DFT results

compound  space group  case  observed  method  remark  result
CrIr5  #65  -  -  PBEsol+DMFT  -  max. long-lived d moment (PM state) 0.825 μB; max. instantaneous d moment 2.200 μB; quasiparticle mass enhancement 1.332
LiCaAs  #187  -  -  M11-L  doubtful  hole eff. mass (directional harmonic avg.) 0.650 m_0
In2Ga3As2Sb3  #160  -  -  r²SCAN0  -  theoretical lowest direct bandgap 0.513 eV
Cu3TaS3Te  #160  -  -  DFT (r2SCAN)  -  hole eff. mass (directional harmonic avg.) 0.626 m_0
Ca2PtIn  P4/mmm  -  -  rev-vdW-DF2  -  volume per atom 24 Å^3/atom
NbRu2Cu  #123  -  -  MACE-MPA-0 (machine-learned potential)  doubtful: it relaxed to a cell whose proportions differ from the given one's by over 8%; without LO-TO splitting  highest phonon wavenumber at q = 0 (without LO–TO splitting) 227 cm⁻¹
RhCo4  #166  -  -  PET-OMat-S (machine-learned potential)  -  wavenumber of the lowest-lying optical phonon at the Brillouin zone centre (negative if imaginary) 81.43 cm⁻¹
CaZn4S4Se  #160  -  -  r²SCAN+D4  -  hole eff. mass (directional harmonic avg.) 0.477 m_0
Sc2CrN3  #139  -  -  DFT (PBEsol)  not the ground state  elastic stiffness c13 89.16 GPa; elastic stiffness c33 464.6 GPa; elastic stiffness c44 155.7 GPa; largest single-site spin moment (m_max) 2.275 μB; Poisson's ratio (Voigt–Reuss–Hill average) 0.195; longitudinal sound speed in the polycrystalline material 9.418 km/s
Ba4Mg4CuAg3  #107  -  -  DFT (PBEsol)  -  electronic DOS in a window of about ±0.4 eV centered on the Fermi energy 0.765 states/eV per atom; shear modulus (VRH average) 9.39 GPa; E_VRH 24.84 GPa; highest Γ-point phonon frequency of the simulation cell 227.6 cm⁻¹; mixing energy relative to BaMgCu and BaMgAg in the P4/nmm structure 3.032 meV per atom; Poisson's ratio (Voigt–Reuss–Hill average) 0.322
CH5NO2  #7  at a pressure of 3 GPa  -  PET-MAD-S 1.6+D3(BJ) (machine-learned potential)  -  volume per atom 7 Å^3/atom
Ti4ZrS5Se5  P3m1  -  -  HSE06+D3(BJ)  -  theoretical electronic band gap 0.0 eV
In4P2AsSb  #111  -  -  M08-HX  -  theoretical lowest direct bandgap 2.540 eV
MoB  I41/amd  +0.75% shear strain between [110] and [001]  unstrained MoB (α, I41/amd): band gap 0 eV (metallic, no gap)  vdW-DF3-opt1  -  theoretical electronic band gap 0.0 eV
NbS2F2  #2  at a pressure of 1 GPa  -  r²SCAN+D3(BJ)  -  volume per atom 16 Å^3/atom
ZrGeSb  P4/nmm  -1% uniaxial strain along [001]  -  DFT (PBEsol)  without LO-TO splitting  highest phonon wavenumber at q = 0 (without LO–TO splitting) 226 cm⁻¹